DFT (r2SCAN) run on Sc3Ni2CuAl3 intermetallic [P-62m] finished: calculated band gap = 0.00 eV
r2SCANh run on TiAuGa intermetallic [F-43m] finished: formation energy from the elements = -0.49 eV/atom
DFT (r2SCAN) run on YTi3Fe6Co2 intermetallic [P3m1] finished: formation energy from the elements = -0.15 eV/atom
rev-vdW-DF2 run on calcium platinum iodide (Ca3PtI4) [P-3m1] finished: formation energy from the elements = -1.39 eV/atom
DFT (r2SCAN) run on radium manganese rhenium oxide (Ra2MnReO6) [P-6m2] finished: total magnetic moment per atom = 0.00 μ_B/atom
r2SCANh run on Mg2SnP2Te [Cmc21] finished: formation energy from the elements = -0.61 eV/atom
DFT (r2SCAN) run on NaGa2 [Imma] finished: modulus of rigidity (G) = 23 GPa, elastic modulus (E) = 58 GPa
DFT (r2SCAN) run on cesium lutetium fluoride (CsLuF4) [C2221] finished: total magnetic moment per atom = 0.00 μ_B/atom